DFT results

| formula | space group | system | theory | remark | result |
|---|---|---|---|---|---|
| Co2Fe5Pd3 | P2/m | - | optB86b-vdW | - | density of states within about 0.2 eV of the Fermi energy 0.815 states/eV per atom; spin polarization near E_F -62.45 %; largest atomic spin magnetic moment 2.848 μ_B |
| PtHg7 | Fm-3m | - | LDA | - | density of states within about 0.2 eV of the Fermi energy 0.493 states/eV per atom |
| Ru7Ti2 | Fmmm | - | BEEF-vdW | - | density of states within about 0.2 eV of the Fermi energy 1.292 states/eV per atom |
| cubic VCaO3 | Pm-3m | - | LDA (VWN) | - | density of states within about 0.2 eV of the Fermi energy 0.312 states/eV per atom; spin polarization near E_F 6.27 %; largest atomic spin magnetic moment 0.160 μ_B |
| Al2Ga3N4Sb | Cm | +2% biaxial strain in the (001) plane | PBEsol | - | density of states within about 0.2 eV of the Fermi energy 0.190 states/eV per atom; average in-plane stress (tensile positive) 3.437 GPa |
| In3AgIr2Y3 | P-62m | - | LDA | - | density of states within about 0.2 eV of the Fermi energy 0.658 states/eV per atom |
| ZrScP4 | P6/mmm | - | LDA | - | density of states within about 0.2 eV of the Fermi energy 0.537 states/eV per atom |
| ZnBaSb2 | P4/nmm | +2.4% biaxial strain in the (001) plane, other dimensions held | PBEsol | doubtful | density of states within about 0.2 eV of the Fermi energy 0.158 states/eV per atom |
| WSnSeS3 | - | sheet | HSE12s | - | density of states within about 0.2 eV of the Fermi energy 0.171 states/eV per atom |
| W | Im-3m | -0.75% uniaxial strain along [111] | LDA | doubtful: the pseudopotential, basis or grid may have caused an error | density of states within about 0.2 eV of the Fermi energy 0.589 states/eV per atom |
| IrV5 | Cmmm | at 2 GPa | PBEsol | - | density of states within about 0.2 eV of the Fermi energy 0.767 states/eV per atom |
| BaLaMn2S5 | P4/mmm | at 2 GPa | PBEsol | - | density of states within about 0.2 eV of the Fermi energy 0.414 states/eV per atom; spin polarization near E_F -23.73 %; largest atomic spin magnetic moment 3.541 μ_B; MAE (positive for easy axis) 0.012 meV/atom; MAE density (easy axis if positive) 0.097 MJ/m³; m_L (most magnetic element) 0.007 μ_B |
| Ga6In2Y | P6/mmm | - | TM | - | density of states within about 0.2 eV of the Fermi energy 0.384 states/eV per atom |
| NbCo | R-3m | - | MS-PBEl | - | density of states within about 0.2 eV of the Fermi energy 0.860 states/eV per atom; Fermi-surface average of v_F 4.429 10⁵ m/s; spin polarization near E_F -7.85 %; largest atomic spin magnetic moment 1.598 μ_B |
| Fe2AuCo2NiGa2 | P-4m2 | - | PBEsol | - | density of states within about 0.2 eV of the Fermi energy 0.768 states/eV per atom; spin polarization near E_F -45.57 %; modulus of rigidity (Hill average) 62.28 GPa; Young's modulus (Voigt–Reuss–Hill average) 167.8 GPa; single-crystal elastic constant C11 233.5 GPa; single-crystal elastic constant C12 142.7 GPa |
| GaIr2Fe4Ge | P-4m2 | - | vdW-DF-cx | - | density of states within about 0.2 eV of the Fermi energy 0.558 states/eV per atom; spin polarization near E_F -27.28 %; largest atomic spin magnetic moment 2.766 μ_B |
| Sn4AlAg3La2 | P-4m2 | - | r2SCAN | - | density of states within about 0.2 eV of the Fermi energy 0.211 states/eV per atom |
| Al4CuCaGe2 | R-3m | - | BEEF-vdW | - | density of states within about 0.2 eV of the Fermi energy 0.210 states/eV per atom |
| ZrSn2Se4Te2 | P-3m1 | - | vdW-DF2 | - | density of states within about 0.2 eV of the Fermi energy 0.386 states/eV per atom |
| In3PdIrHf3 | P-6 | +1% biaxial strain in the (11-20) plane | BEEF-vdW | - | density of states within about 0.2 eV of the Fermi energy 0.411 states/eV per atom |
| IrSb | Fm-3m | - | HSE06 | - | density of states within about 0.2 eV of the Fermi energy 0.470 states/eV per atom; Fermi-surface average of v_F 8.736 10⁵ m/s |
| Mo5WN3 | P3m1 | - | PBEsol | - | density of states within about 0.2 eV of the Fermi energy 0.550 states/eV per atom; modulus of rigidity (Hill average) 114.8 GPa; Young's modulus (Voigt–Reuss–Hill average) 309.5 GPa; single-crystal elastic constant C11 478.9 GPa; single-crystal elastic constant C12 284.1 GPa; single-crystal elastic constant C13 243.7 GPa |
| InMn4Zr | F-43m | spins parallel | PBEsol | - | density of states within about 0.2 eV of the Fermi energy 1.310 states/eV per atom; spin polarization near E_F 45.26 %; largest atomic spin magnetic moment 0.577 μ_B |
| Ge7C | P-43m | -1.6% biaxial strain in the (111) plane | PBEsol | - | density of states within about 0.2 eV of the Fermi energy 0.086 states/eV per atom; energy difference ΔE with respect to the unstrained lattice 6.466 meV/atom; average in-plane stress (tensile positive) -3.222 GPa |